Calculated properties

MgNiCe (P-62m) by SG4 -> volume 20 Å³ per atom
Ga10CoLa2 (I4/mmm) by MACE-MPA-0 (machine-learned potential) -> volume 19 Å³ per atom
Cu2Au3 (P-3m1), under uniaxial strain of +3.6% in the [11-20] direction by r²SCAN -> volume 16 Å³ per atom
Pb5H10N2Te2 (C2/c), at 6 GPa by r²SCAN+rVV10 -> volume 15 Å³ per atom